Computed values

Pd3Sr2Sb2As (Immm) | DFT (r2SCAN) | reflectance (450 nm) 40 % | reflectance (550 nm) 40 % | reflectance (633 nm) 41 % | reflectance (650 nm) 41 %